First-principles data

With rev-vdW-DF2, we obtain for the reaction Mo((CH3)3CN)2Cl2* → Mo(CH3C(CH2)(CH3)N)((CH3)3CN)Cl2* + H* on Mo(110) precovered with 9.1 CO per nm² (1.75 nm² cell) (remark: this method missed its lab check on clean surfaces' barriers; the surface itself rearranges; the layer rearranges into a higher form than its reference, and a lower one may exist; any barrier to entering the layer is left out) a transition-state energy referenced to the vapor-phase reactant of -1.63 eV.
With PBEsol ΔSCF on HSE06 geometries, we obtain for an As atom (bonded to 1 Si at 2.42 Å and 3 In at 2.67 to 2.74 Å; bonded to the added Si; 1.9 Å into the InAs from the interface) at an In dangling bond (backed by two As and one O) with Si in place of the In (charge +1; spin moment 1 μB; 0.1 Å into the InAs from the interface) in a stack of HfO<sub>2</sub>/In-terminated InAs(001) (remark: atoms' shifts narrowly missed their lab check; one small model of the interface) an As 3d initial-state shift referenced to the same atom without the defect of 0.18 eV and a final-state component of the As 3d CLS vs. the same atom in the defect-free cell of -0.02 eV.